Computed values

Formula	Symmetry	Method	ε(0)	experiment
CdRb2SiTe4	I-42m, #121	r²SCAN+rVV10	8.6	-
TlAgSe	P4/nmm	r²SCAN+rVV10	32.3	-
CFKMgO3	P-6, #174	DFT (r2SCAN)	5.4	-
Br4HgTl2	Pbam, #55	r²SCAN+rVV10	19.1	-
B2GeO5	Pna2_1, #33	DFT (r2SCAN)	4.1	-
InTiTaO6	P42	DFT (r2SCAN)	44.0	-
BeZrN2	P3m1	DFT (r2SCAN)	43.7	-
tetragonal Cl5CsPb2	-	r²SCAN+rVV10	24.7	-
FSSc	Pmmn, #59	r²SCAN+D4	12.5	-
Na2O3Ti	C2/c, #15	DFT (r2SCAN)	9.5	-
AgAsCl6Na2	R3, #146	r²SCAN+rVV10	14.8	-
C4Ca3N4Ru	R3m, #160	r²SCAN+rVV10	16.5	-
Mg3TeO6 (magnesium orthotellurate)	R-3, #148	hybrid DFT (HSE06)	8.8	-
InLi2O4Tl	I-4m2, #119	DFT (r2SCAN)	33.9	-
Ca2GeO6Ti	P2_1/c, #14	DFT (r2SCAN)	42.1	-
F5IPb2Sn	Cm, #8	DFT (r2SCAN)	42.2	-
Nb2Mo2O11	C2	r²SCAN+rVV10	26.1	-
K4SiO4	P21/c	DFT (r2SCAN)	7.1	-
VO2(ClO2)	P21	r²SCAN+rVV10	10.8	-
Cu2CoRhO4	C2/m	DFT (PBEsol)	16.0	-
Cu3VO4	Pmn21	DFT (r2SCAN)	14.6	-
BeBiF7Hg2	Pc, #7	hybrid DFT (HSE06)	11.9	-
Cl19K10Na9	C2/m, #12	r²SCAN+rVV10	7.9	-
CsLaO2	P6_3/mmc, #194	DFT (PBEsol)	20.9	-
RbAgO	I4/mmm	DFT (r2SCAN)	6.1	-
BiNbO4 (bismuth niobate)	P2/c, #13	DFT (PBE)	70.3	BiNbO4 (phase not stated): static permittivity 43 (ceramic, at microwave frequency)
Br2ClIZn	C2/c, #15	r²SCAN+rVV10	7.2	-
KLiHfTe3	P21/m	DFT (r2SCAN)	18.2	-
LiAs (lithium monoarsenide)	P2_1/c, #14	DFT (r2SCAN)	20.2	-
half-Heusler lithium zinc nitride	-	DFT (r2SCAN)	14.7	-
cubic calcium hexafluorozirconate	Fm-3m, #225	DFT (r2SCAN)	5.4	-
Br2Cs3I4La	P2_1/c, #14	r²SCAN+rVV10	7.4	-